{"compound": "Rh2Ga2Ge", "space_group": "P-3m1", "system": "in the Co2Ga2Ge lattice", "method": "GGA-PBEsol", "remark": "without LO-TO splitting", "highest-frequency Γ mode without LO–TO splitting [1/cm]": 329}